First-principles data

With r2SCAN, we obtain for K_Au[0] in RbKAuP (Amm2) (32-atom cell, from the pure elements) an E_f of 1.89 eV.
With PBEsol, we obtain for a neutral Cd vacancy (site 3 of 3) in Pb4Cd3SnSe8 (Pm) (32-atom cell, from the pure elements) an E_f of 1.10 eV.
Calculations on P_Al[0] (site 2 of 2) in Ga3Al4P7 (R3) (28-atom cell, from the pure elements) with LDA (remark: doubtful: it includes the strain energy of another functional's geometry) yield an E_f of 3.05 eV.
With PBEsol, we obtain for V_Ge[0] in Ni3GeSi2 (P2_1/m) (24-atom cell, from the pure elements) an E_f of 1.25 eV.
With PET-OMat-S (machine-learned potential), we obtain for Zr_Pt[0] (site 2 of 4) in ZrTi3Pt4Si4 (Pm) (24-atom cell, from the pure elements) an E_f of 2.25 eV.
With SevenNet-l3i5 (machine-learned potential), we obtain for a neutral Si vacancy (next to 5 Si, 1 V and 4 W) in VW4Si10 (Fmmm) (45-atom cell, from the pure elements) an E_f of 1.14 eV.
With SevenNet-l3i5 (machine-learned potential), we obtain for V_P[0] (site 3 of 6) in Ga2AlP3 (Cm) (36-atom cell, from the pure elements) an E_f of 2.75 eV.
With PBEsol, we obtain for V_N[0] in ScHf4N4 (I4/m) (36-atom cell, from the pure elements) an E_f of 4.00 eV.